Simulation summary

At the PBEsol level, MgLaRhSi<sub>2</sub> (F222) (remark: doubtful: it relaxed to a cell whose proportions differ from the given one's by over 8%) shows an elastic modulus C<sub>33</sub> of 195.2 GPa, an elastic modulus C<sub>44</sub> of 79.20 GPa, a Poisson's ratio (Hill) of 0.264, a longitudinal wave velocity of the polycrystalline aggregate of 5.798 km s⁻¹, a polycrystalline shear wave velocity of 3.282 km s⁻¹ and a Debye temperature from elastic constants of 411.8 K.
According to r2SCAN, the Fe<sub>2</sub>Ge (101) surface (I4/mmm) (11.3 Å film) has a surface formation energy of 1.6 J/m2.
At the PBEsol level, MnRu<sub>5</sub> (Amm2) shows an E<sub>form</sub> of 0.0 eV per atom.
At the MACE-MPA-0 (machine-learned potential) level, Sn on the Al site (Sn<sub>Al</sub>) in Nb<sub>6</sub>PtAl (Pm-3) (1 in 4) shows an energy of substitution of 0.4 eV.